DFT results

Formula; System; Method; Remark; WF [eV]
iron thiogallate; ultrathin sheet, isotropic in-plane strain of +0.75%; DFT-PBEsol; -; 4.31
ZrSnSe4; ultrathin sheet, in-plane uniaxial ε = +2%, ⊥ shortest lattice translation; DFT-r2SCAN; -; 6.08
MoPtSe2Te2; ultrathin sheet, with the lattice vectors of ZrPtSe2Te2; DFT (LDA); doubtful; 4.83
TaWSe4; ultrathin sheet, +4.8% uniaxial strain along the shortest lattice vector, other dimensions fixed; DFT-PBE; -; 5.36
NbSSe; ultrathin sheet; DFT-r2SCAN; doubtful; 5.97
TiTaS2Te2; ultrathin sheet; DFT-PBE; -; 4.57
BiNbSe4; sheet, +1.5% uniaxial strain in its plane, at right angles to a shortest lattice vector, other dimensions held; DFT (LDA); -; 5.77
V2Se3S; ultrathin sheet; DFT (LDA); doubtful; 5.16